DFT results

harmonic transition-state theory on optB88-vdW//rev-vdW-DF2 gives the Ru(acac)2(CO)₂* → Ru(CH₃C(O)CHC(CH₂)O)(acac)(CO)₂* + H* step on ruthenium (0001) bearing 7.5 adsorbed O atoms per nm² (1.59 nm² cell, acac: acetylacetonate) (remark: the same calculation in rev-vdW-DF2 missed its lab check on clean surfaces' barriers; any barrier to entering the layer is left out; may be too fast, as any rise to the separated fragments isn't counted) a log10 of the reactive sticking probability at 300 °C, assuming no blocking by the layer of 0.0. harmonic transition-state theory on r2SCAN+rVV10//rev-vdW-DF2 gives the fragmentation of surface-bound RhH(CO)₄ into surface-bound RhH(CO)₃ and CO on the (111) face of rhodium initially covered by 7.9 CO/nm² (1.01 nm² cell) (remark: the same calculation in rev-vdW-DF2 missed its lab check on clean surfaces' barriers; the saddle has no imaginary mode on a rigid slab; the slab's lower magnetic state isn't used; may be too fast, as any rise to the separated fragments isn't counted) a log10 of the reactive sticking probability at 300 °C, assuming no blocking by the layer of 0.0. harmonic transition-state theory on optB88-vdW//rev-vdW-DF2 predicts that the reaction CH3OH* → CH2OH* + H* on Mo(110) precovered with 1.8 CH2CHCHCH2 per nm² (1.12 nm² cell) (remark: the same calculation in rev-vdW-DF2 missed its lab check on clean surfaces' barriers; the layer has a lower arrangement that the search missed; any barrier to entering the layer is left out) has a log10 of the reactive sticking probability at 300 °C, assuming no blocking by the layer of -4.0. harmonic transition-state theory on optB88-vdW//rev-vdW-DF2 predicts that the conversion of adsorbed Ir(acac)3 into adsorbed Ir(CH₃C(O)CC(CH₃)O)(acac)2 plus adsorbed H on Ir(211) covered beforehand with 5.5 CH₃ per nm² (1.82 nm² cell, acac: acetylacetonate) (remark: the same calculation in rev-vdW-DF2 missed its lab check on clean surfaces' barriers; any barrier to entering the layer is left out; may be too fast, as any rise to the separated fragments isn't counted) has a log10 of the reactive sticking probability at 300 °C, assuming no blocking by the layer of -4.8.